DFT results

We ran r²SCAN on the 96 O atoms in amorphous InGaZnO4 quenched at 3 K/ps (melt-quench model no. 5, without defects) (remark: such values missed their lab check; a learned potential made the glass) and found that its ¹⁷O C_Q magnitude averaged over all sites is 3.75 MHz, its ¹⁷O QCC C_Q (mean magnitude over the 50 oxygen atoms coordinated to 3 metal centers) is 4.55 MHz and its ¹⁷O QCC C_Q (mean magnitude over the 45 oxygen atoms coordinated to 4 metal centers) is 2.90 MHz.